First-principles data

When the reaction Cu(hfac)2 → Cu(hfac)* + hfac* (Cu(hfac)2 = bis(hexafluoroacetylacetonato)copper) at a full inhibitor layer of aniline (bound by aniline → C6H6N* + ½ H2; 1.9 per nm²), less one molecule per cell, on bare (0001) face of ruthenium (1.57 nm² surface unit cell, gas-phase pressure of 10 Pa) is calculated with transition-state theory on r²SCAN+rVV10 (remark: not checked against measurements; from a constrained structure, not a true saddle; with estimated vibrations), the log10 of the site-normalized net reaction rate in s⁻¹ at 150 °C, with competing channels neglected is 4.1, the log10 of the site-normalized net reaction rate in s⁻¹ at 250 °C, with competing channels neglected is 4.0 and the log10 of the site-normalized net reaction rate in s⁻¹ at 350 °C, with competing channels neglected is 3.9.
We ran rev-vdW-DF2//r²SCAN+rVV10 on an inhibitor layer of diethyl disulfide (bound by Et2S2 → 2 C2H5S*) on bare (111) face of copper (surface cell area 1.48 nm²) (remark: r2SCAN+rVV10 missed its lab check on layers' densities and losses) and found that its reaction energy per additional molecule on increasing the coverage from 0 to 0.7 nm⁻² is -2.27 eV.
We ran transition-state theory on optB88-vdW//r²SCAN+rVV10 on the reaction Mo(C6H6)* + H2 → Mo(H2)* + C6H6 (with the co-reactant's H-H bond parted) on a-TiO2 (4.1 OH nm⁻²) with adsorbed Mo(C6H6) formed from Mo(C6H6)2 by release of C6H6 (1.46 nm² surface unit cell, gas-phase pressure of 10 Pa) (remark: not checked against measurements; a lower path may exist; a spin crossing wasn't calculated; one patch of a glass that a learned potential made; the adsorbed product is no minimum; the precursor's own reaction is doubtful) and found that its log10 of the site-normalized net reaction rate in s⁻¹ at 150 °C, with competing channels neglected is -7.3, its log10 of the site-normalized net reaction rate in s⁻¹ at 250 °C, with competing channels neglected is -4.4, its log10 of the site-normalized net reaction rate in s⁻¹ at 350 °C, with competing channels neglected is -2.6 and its log10 of the site-normalized net reaction rate in s⁻¹ at 450 °C, with competing channels neglected is -1.5.
We ran transition-state theory on rev-vdW-DF2//r²SCAN+rVV10 on bis(ethylcyclopentadienyl)ruthenium adsorbed on a full inhibitor layer of (dimethylamino)trimethylsilane (bound by SiMe3(NMe2) → SiC3H9* + C2H6N*; 0.7 per nm²) on dried a-SiO2 with strained, exposed Si sites and 1.4 free OH/nm² (1.45 nm² surface unit cell, gas-phase pressure of 10 Pa) (remark: not checked against measurements; one patch of a glass that a learned potential made; the slab has a lower form; with estimated vibrations) and found that its log10 of the equilibrium fractional coverage by the intact molecule at 250 °C, ignoring reactions is -5.9.
When the reaction Ru(tmm)(CO)3 → Ru(tmm)(CO)2* + CO (Ru(tmm)(CO)3 = tricarbonyl(trimethylenemethane)ruthenium) at a full inhibitor layer of aniline (bound by aniline + OH* → C6H6N* + H2O; 2.7 per nm²), less one molecule per cell, on amorphous MoO3 with 4.1 OH per nm² (a model of molybdenum's native oxide) (1.46 nm² cell) is calculated with r²SCAN+rVV10 (remark: not checked against measurements; from a constrained structure, not a true saddle; one patch of a glass that a learned potential made), the ETS − E(separated reactants) is 1.06 eV, the activation barrier from the adsorbed state is 2.05 eV and the transition-state destabilization by the inhibitor (positive if raised), inhibited minus uninhibited surface at their respective best sites is 0.27 eV.
We ran transition-state theory on rev-vdW-DF2//r²SCAN+rVV10 on W(CO)6 adsorbed on a full inhibitor layer of aniline (bound by aniline → C6H6N* + ½ H2; 2.7 per nm²), less one molecule per cell, on bare (110) face of tungsten (1.48 nm² surface unit cell, gas-phase pressure of 10 Pa) (remark: not checked against measurements; with estimated vibrations) and found that its log10 of the equilibrium fractional coverage by the intact molecule at 250 °C, ignoring reactions is -11.2.
We ran transition-state theory on rev-vdW-DF2//r²SCAN+rVV10 on HfCl4 adsorbed on a full inhibitor layer of butyl(dimethylamino)dimethylsilane (bound by SiMe2(nBu)(NMe2) + H* → SiC6H15* + C2H7N; 2.5 per nm²) on a-HfO2 (6.7 OH/nm²) (1.19 nm² surface unit cell, gas-phase pressure of 10 Pa) (remark: not checked against measurements; one patch of a glass that a learned potential made; with estimated vibrations) and found that its log10 of the equilibrium fractional coverage by the intact molecule at 250 °C, ignoring reactions is -9.0.
When the reaction Mo(C6H6)* + H2 → Mo(H2)* + C6H6 (with the co-reactant's H-H bond parted) on hydroxylated monoclinic ZrO2(-111), with 4.5 bridging OH per nm², carrying the product of Mo(C6H6)2 → Mo(C6H6)* + C6H6 (surface cell area 1.33 nm²) is calculated with r²SCAN+rVV10 (remark: the precursor's own reaction is doubtful), the d_Mo-H (new bond, product state) is 1.78 Å.